Simulation summary

transition-state theory on rev-vdW-DF2//r2SCAN+rVV10 gives the reaction [C6H5O3P]H* + Ru(EtCp)2 → [C6H5O3P]Ru(EtCp)* + EtCpH (Ru(EtCp)2 = bis(ethylcyclopentadienyl)ruthenium) at a full inhibitor layer of phenylphosphonic acid (bound by PhPO3H2 → PC6H6O3* + ½ H2; 4.5 per nm²) on TiN(100) (clean surface) (1.78 nm² supercell, gas pressure 10 Pa) (remark: not checked against measurements; from a constrained structure, not a true saddle; its electronic state is in doubt; the final products' energy is unknown; with estimated vibrations) a base-10 logarithm of the per-site net rate in s⁻¹ at 150 °C, assuming no competing reactions of -78.7, a base-10 logarithm of the per-site net rate in s⁻¹ at 250 °C, assuming no competing reactions of -63.9 and a base-10 logarithm of the per-site net rate in s⁻¹ at 350 °C, assuming no competing reactions of -53.7.
transition-state theory on optB88-vdW//r2SCAN+rVV10 predicts that the reaction [C4H9N]H* + HfCl4 → [C4H9N]HfCl3* + HCl at a full inhibitor layer of butylamine (bound by BuNH2 → C4H10N* + ½ H2; 6.1 per nm²), less one molecule per cell, on clean (110) facet of W (1.48 nm² supercell, gas pressure 10 Pa) (remark: not checked against measurements; from a constrained structure, not a true saddle; the top may be a constrained point on the way into the layer; with estimated vibrations) has a log10 of the forward rate constant from the adsorbed state (s⁻¹) at 250 °C of -11.6.
transition-state theory on r2SCAN+rVV10 gives the reaction MoCl5 → MoCl4* + Cl* at a full inhibitor layer of aniline (bound by aniline + OH* → C6H6N* + H2O; 4.9 per nm²), less one molecule per cell, on hydroxylated w-ZnO(0001) with 5.6 bridging OH nm⁻² (1.44 nm² supercell, gas pressure 10 Pa) (remark: not checked against measurements; from a constrained structure, not a true saddle; in the adsorbed product the ligand only bridges to the surface; other bonds change too; the inhibitors move aside, over an unknown barrier; the polar slab has an unscreened field; the top may be a constrained point on the way into the layer; the top of the way in, as none of the reaction's own was located; with estimated vibrations) a decadic logarithm of the reverse reaction rate constant, k in s⁻¹, at 400 °C of 8.8.
r2SCAN+rVV10 gives H2O adsorbed on a full inhibitor layer of octylphosphonic acid (bound by OctPO3H2 → PC8H18O3* + ½ H2; 5.7 per nm²) on clean (0001) facet of Ru (1.57 nm² periodic slab model) (remark: this method missed its lab check on layers' densities and losses; includes a rearrangement of the surface) an adsorption energy of the intact molecule, negative when bound of -0.87 eV.
transition-state theory on rev-vdW-DF2//r2SCAN+rVV10 gives the reaction O-H* + Hf(NMe2)4 → O-Hf(NMe2)3* + HNMe2 (Hf(NMe2)4 = tetrakis(dimethylamido)hafnium) at a full inhibitor layer of HCOOH (bound by HCOOH + OH* → CHO2* + H2O; 6.7 per nm²), less one molecule per cell, on amorphous HfO2 surface with an OH density of 6.7 nm⁻² (1.19 nm² supercell, gas pressure 10 Pa) (remark: not checked against measurements; a lower path may exist; an unconfirmed saddle; one patch of a glass that a learned potential made; other bonds change too; the inhibitors move aside, over an unknown barrier; with estimated vibrations) a base-10 logarithm of the per-site net rate in s⁻¹ at 150 °C, assuming no competing reactions of 1.5, a base-10 logarithm of the per-site net rate in s⁻¹ at 250 °C, assuming no competing reactions of -0.1 and a base-10 logarithm of the per-site net rate in s⁻¹ at 350 °C, assuming no competing reactions of -1.1.
r2SCAN+rVV10 gives the reaction MoCl5 → MoCl4* + Cl* at a full inhibitor layer of (dimethylamino)trimethylsilane (bound by SiMe3(NMe2) → SiC5H14N* + ½ H2; 2.0 per nm²) on clean (100) facet of Cu (1.01 nm² periodic slab model) (remark: an unconfirmed saddle) an atoms-in-molecules (AIM) charge of the reacting Cu atom at the transition state of 0.14 e, an atoms-in-molecules (AIM) charge of the reacting Mo atom at the transition state of 1.70 e and an atoms-in-molecules (AIM) charge of the reacting Cl atom at the transition state of -0.59 e.
transition-state theory on rev-vdW-DF2//r2SCAN+rVV10 gives the reaction [C6H5O]* + MoO2Cl2 → Cl* + [C6H5O]MoO2Cl at a full inhibitor layer of phenol (bound by phenol + OH* → C6H5O* + H2O; 4.1 per nm²), less one molecule per cell, on amorphous SiO2 surface with an OH density of 4.1 nm⁻² (1.45 nm² supercell, gas pressure 10 Pa) (remark: not checked against measurements; one patch of a glass that a learned potential made; the slab has a lower form; with estimated vibrations) a log10 of the forward rate constant from the adsorbed state (s⁻¹) at 400 °C of -1.6.
transition-state theory on r2SCAN+rVV10 predicts that the reaction HfCl4 → HfCl3* + Cl* on RuO2(110) (clean surface) (1.18 nm² supercell, gas pressure 10 Pa) (remark: this method missed its lab check on sticking probabilities; r2SCAN+rVV10's magnetism here may be an artefact) has a base-10 logarithm of the per-site net rate in s⁻¹ at 150 °C, assuming no competing reactions of 4.2, a base-10 logarithm of the per-site net rate in s⁻¹ at 250 °C, assuming no competing reactions of 4.1, a base-10 logarithm of the per-site net rate in s⁻¹ at 350 °C, assuming no competing reactions of 4.1 and a base-10 logarithm of the per-site net rate in s⁻¹ at 450 °C, assuming no competing reactions of 4.0.
transition-state theory on optB88-vdW//r2SCAN+rVV10 gives MoF6 adsorbed on OH/H-terminated Si0.5Ge0.5(100) (Si-OH and Ge-H on every dimer, alternating from side to side along the row) (1.22 nm² periodic slab model) (remark: not checked against measurements; an electron probably moves on adsorption; one random arrangement of the alloy) an Arrhenius E_des for intact molecular desorption at 250 °C of 1.03 eV, a log10[k_des,mol (s⁻¹)] at 150 °C of 3.4, a log10[k_des,mol (s⁻¹)] at 250 °C of 5.8, a log10[k_des,mol (s⁻¹)] at 350 °C of 7.4 and a log10[k_des,mol (s⁻¹)] at 450 °C of 8.5.
transition-state theory on HSE06-D3(BJ)//r2SCAN+rVV10 predicts that the reaction Ru(dmpd)* + H2 → RuH(dmpd)* + H* (with that H on an atom that held the fragment) on amorphous TiO2 with 4.1 OH·nm⁻² following the surface reaction O-H* + Ru(dmpd)2 → O-Ru(dmpd)* + Hdmpd (1.46 nm² supercell, gas pressure 10 Pa) (remark: not checked against measurements; one patch of a glass that a learned potential made; the precursor's own reaction is doubtful; the product can fall back, so it assumes a further step that takes 1 s) has a base-10 logarithm of the per-site net rate in s⁻¹ at 150 °C, assuming no competing reactions of -4.3, a base-10 logarithm of the per-site net rate in s⁻¹ at 250 °C, assuming no competing reactions of -5.5, a base-10 logarithm of the per-site net rate in s⁻¹ at 350 °C, assuming no competing reactions of -6.3 and a base-10 logarithm of the per-site net rate in s⁻¹ at 450 °C, assuming no competing reactions of -6.9.
r2SCAN+rVV10 predicts that the reaction Ru(tmm)(CO)3 → Ru(tmm)(CO)2* + CO (Ru(tmm)(CO)3 = tricarbonyl(trimethylenemethane)ruthenium) at a full inhibitor layer of (dimethylamino)trimethylsilane (bound by SiMe3(NMe2) + H* → SiC3H9* + C2H7N; 2.3 per nm²), less one molecule per cell, on hydroxylated rutile SnO2(110), with 4.7 terminal OH and 4.7 bridging OH per nm² (1.29 nm² cell) (remark: not checked against measurements; an unconfirmed saddle; sensitive to the slab's thickness) has a ΔE_TS (vs. separated reactants) of 1.05 eV, an activation energy E_a referenced to the adsorbed state of 1.77 eV and an E_TS(inhibited) − E_TS(uninhibited), each at its best site of -0.04 eV.
rev-vdW-DF2//r2SCAN+rVV10 gives the reaction [C4H9S]* + Ru(tmm)(CO)3 → [C4H9S]Ru(tmm)(CO)2* + CO (Ru(tmm)(CO)3 = tricarbonyl(trimethylenemethane)ruthenium) at a full inhibitor layer of butanethiol (bound by BuSH → C4H9S* + H*; 4.4 per nm²), less one molecule per cell, on bare NiSi(010), in the setting Pnma, whose b is the shortest axis (1.13 nm² cell) (remark: not checked against measurements; a spectator ligand has slipped on or left its metal; other bonds change too; the reference layer relaxed to a lower form; the slab has a lower form) an energy of the adsorbed products relative to the separated reactants of 1.30 eV and a ΔE_rxn (separated reactants → separated products) of 2.92 eV.
transition-state theory on optB88-vdW//r2SCAN+rVV10 gives the reaction O-[C3H9Si]* + HfCl4 → O-HfCl3* + [C3H9Si]Cl at a full inhibitor layer of (dimethylamino)trimethylsilane (bound by SiMe3(NMe2) + H* → SiC3H9* + C2H7N; 3.4 per nm²), less one molecule per cell, on 2×1 reconstruction of Si(100) with one OH and one H coadsorbed on each dimer and OH at the same end of every dimer in a row (1.18 nm² supercell, gas pressure 10 Pa) (remark: not checked against measurements; with estimated vibrations) a base-10 logarithm of the per-site net rate in s⁻¹ at 150 °C, assuming no competing reactions of -13.1, a base-10 logarithm of the per-site net rate in s⁻¹ at 250 °C, assuming no competing reactions of -10.9 and a base-10 logarithm of the per-site net rate in s⁻¹ at 350 °C, assuming no competing reactions of -9.3.
transition-state theory on rev-vdW-DF2//r2SCAN+rVV10 predicts that the reaction Ru(EtCp)2 → Ru(EtCp)* + EtCp* (Ru(EtCp)2 = bis(ethylcyclopentadienyl)ruthenium) at a full inhibitor layer of butylphosphonic acid (bound by BuPO3H2 → PC4H10O3* + ½ H2; 5.4 per nm²) on bare Co(0001) (1.47 nm² cell, gas at 10 Pa) (remark: not checked against measurements; a surface atom is drawn up, over an unknown barrier; from a constrained structure, not a true saddle; the top may be a constrained point on the way into the layer; with estimated vibrations) has an Arrhenius activation energy E_a with the adsorbed state as initial state, T = 250 °C of 4.92 eV, a log10 of the forward rate constant from the adsorbed state (s⁻¹) at 250 °C of -34.3 and a log10 of the probability of reaction per gas-surface collision at 250 °C of -49.4.
transition-state theory on optB88-vdW//r2SCAN+rVV10 predicts that the reaction C4H12NOSi* + H2O → C4H13NOSi + OH* at a full inhibitor layer of bis(dimethylamino)dimethylsilane (bound by SiMe2(NMe2)2 + H* → SiC4H12N* + C2H7N; 2.0 per nm²) on native oxide of molybdenum, modeled as amorphous MoO3 with 4.1 OH per nm² (1.46 nm² supercell, gas pressure 10 Pa) (remark: r2SCAN+rVV10 missed its lab check on layers' densities and losses; from a constrained structure, not a true saddle; one patch of a glass that a learned potential made; with estimated vibrations) has a base-10 logarithm of the per-site net rate in s⁻¹ at 150 °C, assuming no competing reactions of -4.9, a base-10 logarithm of the per-site net rate in s⁻¹ at 250 °C, assuming no competing reactions of -3.2, a base-10 logarithm of the per-site net rate in s⁻¹ at 350 °C, assuming no competing reactions of -2.1 and a base-10 logarithm of the per-site net rate in s⁻¹ at 450 °C, assuming no competing reactions of -1.3.
HSE06-D3(BJ)//r2SCAN+rVV10 predicts that the reaction O-H* + MoCl5 → O-MoCl4* + HCl at a full inhibitor layer of butanethiol (bound by BuSH + OH* → C4H9S* + H2O; 5.8 per nm²) on hydroxylated hexagonal La2O3(0001), with 10.0 OH per nm² (1.20 nm² cell) (remark: not checked against measurements; from a constrained structure, not a true saddle; its electronic state is in doubt; the slab has a lower form; the surface has many forms, and lower ones may exist) has an activation energy E_a referenced to the adsorbed state of 4.09 eV.